Simulation summary

iridium(111) in contact with indium tantalate (−111) | r²SCAN+rVV10 (remark: this method failed a lab check: a work of adhesion's change between two substrates) | work of separation: 1.38 J/m² | work of adhesion (at most twice the metal's surface energy): 1.38 J/m² | contact angle: 122 degrees
platinum(111) in contact with nickel disilicide (110) | r²SCAN+rVV10 | spacing: 1.91 Å
orthorhombic silver(III) oxide (110) deposited on orthorhombic strontium metavanadate (101) | r²SCAN+rVV10 | work of separation: 0.93 J/m² | shortest distance across: 2.23 Å | interface dipole: 0.95 eV
Pt3Sn(111) on Y2Si2O7(110) (thortveitite structure) | r²SCAN+rVV10 with HSE06 band edges | electron barrier: 3.34 eV
B in place of Si at the interface of ZrSi2(010) on Si(001), 1.69×10¹⁴ per cm² | DFT (r2SCAN) (remark: a lone dopant may differ; an idealized interface; this method failed its lab check) | electron barrier: 0.56 eV | hole barrier: 0.22 eV
VRh3 on Ge(111) | r²SCAN with HSE06 band edges (remark: this method failed its lab check) | electron barrier: 0.68 eV | hole barrier: -0.03 eV
rhombohedral RbTbSe2(10-14) deposited on monoclinic indium niobate (110) | r²SCAN+rVV10 | work of separation: 0.68 J/m² | shortest distance across: 2.23 Å | interface dipole: -0.15 eV
monoclinic vanadium pentoxide (001) deposited on rhombohedral chromium triiodide (0001) | r²SCAN+rVV10 with HSE06 band edges | valence offset (film less substrate): -2.47 eV | conduction offset (film less substrate): -1.11 eV
ruthenium aluminide (110) in contact with lanthanum aluminate (10−14) | r²SCAN+rVV10 | spacing: 1.61 Å
Mg0.875Hg0.125Se/CdSe0.5S0.5 heterostructure, strained to Mg0.875Hg0.125Se (001) | HSE06 + SOC | electron barrier from the first layer into the second: -0.661 eV | hole barrier from the first layer into the second: -0.305 eV | calculated first layer's gap: 2.646 eV | calculated second layer's gap: 1.681 eV
sulfur replacing germanium at the interface between NiGe(101) and Ge(111), at a coverage of 1.79 × 10¹⁴ atoms cm⁻² | hybrid DFT (HSE06) (remark: an idealized interface; the same calculation in r2SCAN failed its lab check) | energy relative to the main interface site (in place of Ge, in the interior of Ge): 3.01 eV | energy relative to the main interface site (in place of Ge, in the third atomic layer of Ge): 2.39 eV | energy relative to the main interface site (in place of Ge, in the first atomic layer of NiGe): 0.00 eV | energy relative to the main interface site (in place of Ge, in the interior of NiGe): 1.68 eV
orthorhombic BaPd(010) deposited on fcc palladium(111) | r²SCAN+rVV10 | work of separation: 2.13 J/m² | shortest distance across: 2.66 Å | contact potential: -3.20 eV
gallium phosphide–Y0.6Lu0.4O1.5 interface | dielectric-dependent PBE0 (remark: a learned potential made the glass; this method failed its lab check) | calculated insulator gap: 5.428 eV
yttrium monosilicide/silicon(001) contact, with segregated Al | DFT (r2SCAN) | interface energy: 0.82 J/m²
orthorhombic palladium diselenide (001) deposited on tetragonal PrSF(001) | r²SCAN+rVV10 with HSE06 band edges (remark: 4f levels left out) | valence offset (film less substrate): 1.49 eV
Ga0.75In0.25P/Mg0.1875Zn0.8125Se heterostructure, strained to Ge (110) | HSE06 + SOC | hole barrier from the first layer into the second: 0.652 eV | calculated first layer's gap: 1.904 eV | calculated second layer's gap: 2.498 eV
orthorhombic gold(III) oxide (010) deposited on cubic rubidium calcium fluoride (110) | r²SCAN+rVV10 | work of separation: 1.49 J/m² | shortest distance across: 2.01 Å | interface dipole: 1.28 eV
gallium arsenide/In0.5625Al0.0625Ga0.375P heterostructure, strained to GaAs (001) | HSE06 + SOC | electron barrier from the first layer into the second: 0.143 eV | hole barrier from the first layer into the second: 0.464 eV | calculated first layer's gap: 1.304 eV | calculated second layer's gap: 1.912 eV
gallium arsenide–AlN0.27O1.09 interface | r²SCAN with hybrid band edges (remark: a learned potential made the glass; this method failed its lab check) | electron barrier: 1.871 eV | hole barrier: 2.823 eV
VIr on β-Ga2O3(001) | DFT (r2SCAN) | interface energy: 0.12 J/m²
layered lithium niobite (0001) deposited on tetragonal Zr3GeO8(101) | r²SCAN+rVV10 | work of separation: 1.90 J/m² | shortest distance across: 1.88 Å | interface dipole: -1.94 eV
hexagonal cobalt(0001) deposited on hexagonal tungsten disulfide (0001) | r²SCAN+rVV10 (remark: this method failed a lab check: work of separation) | work of separation: 0.95 J/m²
Ni(001) on Al2SiO5(001) (andalusite structure) | r²SCAN+rVV10 (remark: this method failed a lab check: a work of adhesion's change between two substrates) | work of separation: 1.29 J/m² | work of adhesion (at most twice the metal's surface energy): 1.29 J/m² | contact angle: 124 degrees
C49 zirconium disilicide (010) deposited on orthorhombic YGe3(021) | r²SCAN+rVV10 | work of separation: 2.59 J/m² | shortest distance across: 2.48 Å | contact potential: -1.06 eV
tetragonal AlInAs2(100) [zincblende (110)] deposited on cubic indium phosphide (110) | hybrid DFT (HSE06) (remark: not checked against measurements) | valence offset (film less substrate): 0.26 eV | conduction offset (film less substrate): 0.28 eV
cubic cadmium selenide (100) deposited on tetragonal CdZnTe2(001) [zincblende (100)], lattice match 4 | r²SCAN+rVV10 with dielectric-dependent hybrid r²SCAN band edges (remark: not checked against measurements) | valence offset (film less substrate): -0.82 eV | conduction offset (film less substrate): -0.87 eV
InAs on (001) GaSb with C substitution for Sb at the interface, at a coverage of 1.33 × 10¹⁴ atoms cm⁻² | DFT (r2SCAN) | segregation energy (from the interior of GaSb): -0.12 eV
Ni3Ge on CdSe(000-1) | DFT (r2SCAN) | interface energy: 0.70 J/m²
monoclinic strontium metaniobate (010) deposited on cubic zinc sulfide (110) | r²SCAN+rVV10 | work of separation: 0.55 J/m² | shortest distance across: 2.02 Å | interface dipole: -0.86 eV
I4/m Ti5Te4(110) on Fm-3m NaH(100) | r²SCAN+rVV10 | shortest distance across: 1.90 Å | interface dipole: 1.41 eV
the interface of NiSi2(111) on Si(111), type B | DFT (r2SCAN) (remark: an idealized interface; this method failed its lab check) | electron barrier: 0.69 eV | hole barrier: 0.09 eV
TiAl(101) on LiF(001) (rock salt structure) | r²SCAN+rVV10 (remark: this method failed a lab check: a work of adhesion's change between two substrates) | work of separation: 0.33 J/m² | work of adhesion (at most twice the metal's surface energy): 0.33 J/m² | contact angle: 147 degrees